cubic LiScNiPb [F-43m] by PBEsol -> lowest optical phonon at the zone centre (negative if imaginary) 151.6 cm⁻¹, birefringence (extraordinary less ordinary index) 0.000
monoclinic LiY2RuO6 [P21/c] by r2SCAN (remark: not the ground state; doubtful) -> hole mass (harmonic mean over directions) 2.279 m_e
monoclinic Li2LaAlTe4 [P2/m] by r2SCAN (remark: doubtful) -> mean electronic relative permittivity 8.923, long-wavelength refractive index (mean over directions) 2.987
cubic TiIrCo4 [F-43m] by r2SCAN (remark: doubtful) -> magnetic moment 1.16 μB/atom
In2BiTe [R-3m] by r2SCAN -> bulk modulus 47 GPa
orthorhombic RuPtO4 [Cmmm], under an applied pressure of 4 GPa by r2SCAN -> density of states within about 0.2 eV of the Fermi level 0.573 states/eV per atom
tetragonal ZrSnTe [P4/nmm] by HSE06 -> computed band gap 0.00 eV
hexagonal HfNbAsP [P-6m2] by PBEsol -> bulk modulus 159 GPa